DFT results

compound & symmetry & case & theory & near-Fermi-level density of states (DOS, window half-width ≈ 0.4 eV) [states/eV per atom] \\
\hline
SrAlSi$_{2}$ & P$\bar{3}$m1 & neutral Al vacancy, 32-atom supercell & DFT-r2SCAN & 0.281 \\